First-principles data

We ran r2SCAN+rVV10 on Gd-doped polar orthorhombic Hf0.5Zr0.5O2 (Pca2₁) with Gd on 6.25% of cation sites and charge-compensating vacancies on 1.56% of O sites ((001)-oriented film at +3% biaxial strain, single Hf15Zr15Gd2O63 special quasirandom structure) and found that its effective coordination number of Gd is 6.4, its mean bond length of Gd is 2.320 Å, its effective coordination number of Hf is 6.4, its mean bond length of Hf is 2.142 Å, its effective coordination number of Zr is 6.2 and its mean bond length of Zr is 2.150 Å.